Simulation summary

| Formula | Symmetry | Case | Functional | Remark | Result | observed |
|---|---|---|---|---|---|---|
| ZrTiO4 | Cmmm | - | DFT-PBEsol | doubtful | lowest zone-centre optic mode frequency (negative when imaginary) -165.6 cm⁻¹ | - |
| Ti<sub>6</sub>AlSiC<sub>4</sub> | #187 | +3% biaxial strain in the (0001) plane | DFT (LDA) | - | D(E) averaged from about 0.4 eV below to about 0.4 eV above E<sub>F</sub> 0.317 states/eV per atom | - |
| NbSnS<sub>2</sub>Se<sub>2</sub> | #8 | - | r²SCAN+rVV10 | - | D(E) averaged from about 0.2 eV below to about 0.2 eV above E<sub>F</sub> 0.410 states/eV per atom | - |
| Ti<sub>4</sub>C<sub>3</sub>N | #221 | - | RPBE | - | compression modulus 248 GPa | - |
| intermetallic TiTaAl<sub>6</sub> | #123 | +0.5% biaxial strain in the (001) plane | EAM (force field) | - | volume 16.8 Å^3/atom | - |
| fcc Ni | - | +0.8% uniaxial strain along [001] | DFT-PBEsol | - | density 9.376 g/cc; mean nearest-neighbour distance 2.441 Å; min. Ni–1NN distance 2.441 Å; maximum distance from Ni to its first-shell neighbors 2.454 Å; average strain perpendicular to the loading direction -0.290 % | unstrained Ni (Fm-3m): density 8.9 g/cm³ (fibre) |
| In<sub>2</sub>GaAlSb<sub>4</sub> (indium gallium aluminum antimonide) | #25 | - | DFT-r2SCAN | - | conduction-band effective mass 0.03 m_0 | - |
| Sc<sub>3</sub>NTe<sub>3</sub> | #189 | - | DFT-PBEsol | - | formation energy -1.23 eV per atom | - |
| ZnSnPSb | #24 | - | DFT-PBEsol | doubtful | G<sub>H</sub> 29.06 GPa; isotropic Young's modulus in the Voigt–Reuss–Hill (VRH) scheme 74.62 GPa; Poisson's ratio (Voigt–Reuss–Hill average) 0.284; longitudinal wave velocity of the polycrystalline aggregate 4.261 km s⁻¹; S-wave velocity of the polycrystalline material 2.341 km s⁻¹; Debye temperature from elastic constants 261.0 K | - |
| Li<sub>2</sub>TaNbO<sub>6</sub> (lithium tantalum niobium oxide) | #148 | at 9 GPa | DFT-PBE | - | ΔV/V -5.459 % | - |
| In<sub>3</sub>GaAs<sub>4</sub> (indium gallium arsenide) | #215 | on the lattice of In3GaP4 | DFT-PBEsol | - | mean nearest-neighbour distance 2.443 Å; mean bond length between the As site and its 4 nearest neighbours 2.499 Å | - |
| TaN | I41md | -2% biaxial strain in the (001) plane | GLLB-SC | - | harmonic average of the effective mass of holes over crystal directions 0.193 m_0 | - |
| HfTi<sub>4</sub>Al<sub>2</sub>N<sub>7</sub> (hafnium titanium aluminum nitride) | #160 | - | DFT-PBE | - | volume 9.6 Å^3/atom | - |
| Cd<sub>4</sub>HgSe<sub>5</sub> (cadmium mercury selenide) | #44 | - | PET-OMat-S (machine-learned potential) | - | lowest zone-centre optic mode frequency (negative when imaginary) 23.54 cm⁻¹ | - |
| InGaS<sub>2</sub> (indium gallium sulfide) | #187 | - | PBE+D3(BJ) | doubtful | relative permittivity ε<sub>r</sub> (electronic contribution, averaged over directions) 6.982 | - |
| L12-ordered Fe<sub>3</sub>Au | - | - | DFT-PBEsol | - | Debye temperature from elastic constants 353.6 K | - |